Computed values

Crystal; Case; Functional; Remark; Quadrupole coupling C_Q of ¹⁷O [MHz]
amorphous phase of InGaZnO4 (270 K/ps quench); "O atom (bonded to 2 In, 1 Ga and 1 Zn; 3.25 Å from the defect) at interstitial H (charge -1; as a hydroxyl; nearest metals Zn at 2.5 Å, In at 2.7 Å, Ga at 2.9 Å, In at 3.0 Å and In at 3.0 Å)"; LAK on r²SCAN geometries; "such values missed their lab check; a learned potential made the glass; it may ionize in a larger cell; metals trap two of the electrons, and in HSE06 such forms are almost never as stable as charge +1"; -2.80
amorphous mixed oxide of indium, gallium and zinc in the atomic proportions 3:1:1; O atom (bonded to 2 In and 2 Zn at 1.99 to 2.19 Å), defect-free, quenched sample 4; r²SCAN with semicore states; "such values missed their lab check; a learned potential made the glass"; 2.14